Simulation summary

| Formula | Symmetry | Case | Functional | Remark | Result |
|---|---|---|---|---|---|
| SiC | P63mc | Nb on Si's site at the Si core of the Frank partial of vacancy type, 4H polytype, Burgers vector 1/4[0001], line along ⟨11-20⟩, fault plane (0001), lowest core structure found, one defect per 12.3 Å of line | r2SCAN | - | distance from Nb to its nearest atom (in the bulk, charge +1) 2.02 Å; Löwdin charge of Nb (in the bulk, charge +1) 1.23 e |
| Nb atom inserted into amorphous Si3N4 | - | for q = +2, averaged over cells with only the lowest-energy site of each counted | r2SCAN | this method missed its lab check; a learned potential made the glass; the guest binds to a flaw of the glass in some cells | distance from Nb to its nearest atom 2.02 Å |